Computed values

According to TPSS, monoclinic CoPd₂Ni (space group Cm) has a D(E) averaged from about 0.2 eV below to about 0.2 eV above EF of 1.188 states/eV per atom, a ⟨vF⟩ of 2.628 10⁵ m/s, a spin polarisation in the vicinity of the Fermi level of -76.62 % and a largest local magnetic moment (spin contribution) of 1.989 μ_B.